r2SCAN gives L1₂ Al3Sc Σ11 (113)[1-10] symmetric tilt grain boundary with Ru replacing Al (number of solute atoms per unit GB area = 1.81 nm⁻²) (remark: the solute's site lies off the boundary plane) a shortest Ru-Al contact of 2.71 Å, a shortest Ru-Sc contact of 2.90 Å, a Bader-analysis charge state of the ruthenium solute (negative = electrons gained) of -2.39 e and a change in grain boundary normal expansion with respect to the clean boundary of -0.05 Å.